According to PBEsol, Ta at the Σ9 (114)[1-10] symmetric tilt grain boundary in bcc W (1.17 solute atoms per nm²) (remark: the same calculation in r2SCAN missed its lab check) has a ΔE_seg of the lowest-energy segregation site vs. the most stable bulk W site (negative = favourable) of -0.62 eV.